Simulation summary

Mg transport along the Σ11 (113)/[1-10] symmetric tilt grain boundary in face-centred cubic Rh; DFT (r2SCAN) (remark: this method missed its lab check); E_segr vs the solute in its ground-state site in bulk Rh (<0 = bound) -0.20 eV